First-principles data

Q: What does HSE06+D3(BJ) give for Ge3Ga3Sb3SeS2 in P31m, #157 (+1% axial strain in the [11-20] direction)?
A: The average volume per atom is 25.1 Å³ per atom.

As measured, ZnMoO4 (wolframite, P2/c) has a band gap of 3.22 eV.
Q: What does MS0 give for ZnMoO4 in P21/c?
A: The calculated smallest valence-to-conduction band gap at the same k-point is 4.515 eV.

Task: estimate the PET-MAD-S 1.6+D3(BJ) (machine-learned potential) result for Mg2AsP7 in P1, #1.
Answer: S-wave velocity of the polycrystalline material 3.629 km s⁻¹ and Debye temperature (elastic) 443.9 K

Q: What does LDA give for KBrCl2 in R-3m, #166?
A: The formation energy is -1.29 eV/atom.

Q: What does HSE06 give for VB4 in Immm, #71?
A: The average DOS within approximately ±0.2 eV of the Fermi level is 0.248 states/eV per atom, the modulus of rigidity (Hill average) is 250.5 GPa, the aggregate Young's modulus Y (VRH) is 576.8 GPa, the ν_VRH is 0.151, the longitudinal wave speed c_L in a polycrystal is 12.26 km s⁻¹ and the S-wave velocity of the polycrystalline material is 7.860 km s⁻¹.

Task: estimate the HSE06 result for Cu2HgSnSTe2Se in Cm.
Answer: min. optical phonon freq. at Γ (imag. as negative) 31.28 cm-1

Task: estimate the PBEsol result for Ca4PBiBrCl in P2/m, #10.
Answer: S-wave velocity of the polycrystalline material 2.058 km s⁻¹ and Debye temperature (elastic) 224.0 K

Task: estimate the HISS result for B2S2Te9 in C2, #5.
Answer: calculated E_gap 0.00 eV

Q: What does optB88-vdW give for ZrAl2O5 in Cmcm, #63 ((001) plane strained biaxially by +1%)?
A: The calculated smallest valence-to-conduction band gap at the same k-point is 4.917 eV.

Task: estimate the BEEF-vdW result for Al2In2N3As in Pmm2, #25.
Answer: average volume per atom 15.9 Å³ per atom

Q: What does HSE06 give for NiCuPt10 in Imm2, #44?
A: The calculated E_gap is 0.00 eV.

Task: estimate the HSE06 result for Au2LiNaF8 in C2/m, #12 ((001) plane strained biaxially by +2.4%).
Answer: calculated E_gap 4.56 eV